B2GP-PLYP-D3(BJ)//ωB97X-D3(BJ) run on gas-phase ion-pair formation e⁻ + Mo(NtBu)Br2 → Mo(NtBu)Br⁺ + Br⁻ + e⁻ (remark: not checked against measurements; spin-contaminated) finished: reaction threshold energy from thermochemistry at 0 K = 7.77 eV
CCSD(T)//ωB97X-D3(BJ) run on gas-phase ion-pair dissociation e⁻ + SiF2ClI → SiF2I⁺ + Cl⁻ + e⁻ (remark: not checked against measurements) finished: reaction threshold energy from thermochemistry at 0 K = 9.34 eV
PBE0-D3(BJ)//ωB97X-D3(BJ) run on gas-phase Co(NH2)⁺ production via e⁻ + Co(NH2)2 → Co(NH2)⁺ + NH2 + 2e⁻ (remark: not checked against measurements) finished: reaction threshold energy from thermochemistry at 0 K = 10.72 eV
ωB97M-V//ωB97X-D3(BJ) run on the gas-phase dissociative electron attachment e⁻ + AlH2(OtBu) → AlH(OtBu)⁻ + H (remark: not checked against measurements) finished: reaction threshold energy from thermochemistry at 0 K = 2.43 eV
r2SCAN-D4//ωB97X-D3(BJ) run on gas-phase electron-impact dissociative ionization e + WF4Cl → WF3Cl⁺ + F + 2e (remark: not checked against measurements) finished: reaction threshold energy from thermochemistry at 0 K = 13.35 eV
B2GP-PLYP-D3(BJ)//ωB97X-D3(BJ) run on gas-phase dissociative ionization e⁻ + InMe2(GeH3) → InMe2 + GeH3⁺ + 2 e⁻ (remark: not checked against measurements) finished: reaction threshold energy from thermochemistry at 0 K = 10.57 eV
PBE0-D3(BJ)//ωB97X-D3(BJ) run on H atom loss from gaseous SnH2(thf) upon electron attachment to leave SnH(thf)⁻ as weakly associated fragments, thf: tetrahydrofuran (remark: not checked against measurements) finished: reaction threshold energy from thermochemistry at 0 K = 1.69 eV
B2GP-PLYP-D3(BJ)//ωB97X-D3(BJ) run on gas-phase dissociative ionization e⁻ + SiH2(PMe3) → SiH2⁺ + PMe3 + 2 e⁻ (remark: not checked against measurements) finished: reaction threshold energy from thermochemistry at 0 K = 10.60 eV
PBE0-D3(BJ)//ωB97X-D3(BJ) run on gas-phase dissociative ionization e⁻ + GaMe2(PH3) → GaMe2⁺ + PH3 + 2 e⁻ (remark: not checked against measurements) finished: reaction threshold energy from thermochemistry at 0 K = 6.27 eV
r2SCAN-D4//ωB97X-D3(BJ) run on the gas-phase dissociative electron attachment e⁻ + AlH2(NH2) → AlH2 + NH2⁻ (remark: not checked against measurements) finished: reaction threshold energy from thermochemistry at 0 K = 3.88 eV
r2SCAN-D4//ωB97X-D3(BJ) run on the gas-phase dissociative ionization e⁻ + IrO(OH)2 → IrO(OH) + OH⁺ + 2 e⁻ (remark: not checked against measurements) finished: reaction threshold energy from thermochemistry at 0 K = 16.23 eV
r2SCAN-D4//ωB97X-D3(BJ) run on gas-phase EI fragmentation pathway InOCl + e⁻ → InCl + O⁺ + 2e⁻ (remark: not checked against measurements) finished: reaction threshold energy from thermochemistry at 0 K = 16.06 eV
B2GP-PLYP-D3(BJ)//ωB97X-D3(BJ) run on gas-phase ion-pair dissociation e⁻ + MnBr(CO)4 → Mn(CO)4⁺ + Br⁻ + e⁻ (remark: not checked against measurements; a ground state's spin is unsure) finished: reaction threshold energy from thermochemistry at 0 K = 8.00 eV
B2GP-PLYP-D3(BJ)//ωB97X-D3(BJ) run on gas-phase EI fragmentation pathway ZrCl3(NH2) + e⁻ → ZrCl2(NH2) + Cl⁺ + 2e⁻ (remark: not checked against measurements) finished: reaction threshold energy from thermochemistry at 0 K = 17.89 eV
ωB97M-V//ωB97X-D3(BJ) run on reaction Ru(CO)2(N2)(g) + e⁻ → Ru(CO)(N2)⁻(g) + CO⁺(g) + e⁻ (remark: not checked against measurements) finished: reaction threshold energy from thermochemistry at 0 K = 14.69 eV
ωB97M-V//ωB97X-D3(BJ) run on gas-phase AlCl2⁺ production via e⁻ + AlCl2(OH2) → AlCl2⁺ + H2O + 2e⁻ (remark: not checked against measurements) finished: reaction threshold energy from thermochemistry at 0 K = 8.53 eV
PBE0-D3(BJ)//ωB97X-D3(BJ) run on the gas-phase dissociative ionization e⁻ + IrO2H → IrO2 + H⁺ + 2 e⁻ (remark: not checked against measurements) finished: reaction threshold energy from thermochemistry at 0 K = 17.06 eV
PBE0-D3(BJ)//ωB97X-D3(BJ) run on the gas-phase dissociative ionization e⁻ + NiPr → iPr + N⁺ + 2 e⁻, parent molecule: isopropylnitrene (remark: not checked against measurements) finished: reaction threshold energy from thermochemistry at 0 K = 17.87 eV
B2GP-PLYP-D3(BJ)//ωB97X-D3(BJ) run on gas-phase EI fragmentation pathway TaOCl2 + e⁻ → TaCl2 + O⁺ + 2e⁻ (remark: not checked against measurements; a ground state's spin is unsure) finished: reaction threshold energy from thermochemistry at 0 K = 21.92 eV
ωB97M-V//ωB97X-D3(BJ) run on gas-phase dissociative electron attachment e⁻ + MoCp(allyl) → MoCp + allyl⁻ (remark: not checked against measurements; a ground state's spin is unsure) finished: reaction threshold energy from thermochemistry at 0 K = 3.27 eV
CCSD(T)//ωB97X-D3(BJ) run on dissociative attachment process e + GeFI → F + GeI⁻ in the gas phase (remark: not checked against measurements) finished: reaction threshold energy from thermochemistry at 0 K = 3.74 eV
ωB97M-V//ωB97X-D3(BJ) run on the gas-phase ion-pair formation e⁻ + Ga(NEt2) → Ga⁻ + NEt2⁺ (rearranged) + e⁻ (remark: not checked against measurements; an atom's spin-orbit lowering may be too small) finished: reaction threshold energy from thermochemistry at 0 K = 7.96 eV
PBE0-D3(BJ)//ωB97X-D3(BJ) run on the gas-phase dissociative ionization e⁻ + Co(CO)3(NO) → Co(CO)3 + NO⁺ + 2 e⁻ (remark: not checked against measurements) finished: reaction threshold energy from thermochemistry at 0 K = 11.40 eV
PBE0-D3(BJ)//ωB97X-D3(BJ) run on the gas-phase dissociative electron attachment e⁻ + Ru(CO)4(PH3) → Ru(CO)4⁻ + PH3 (remark: not checked against measurements) finished: reaction threshold energy from thermochemistry at 0 K = -0.64 eV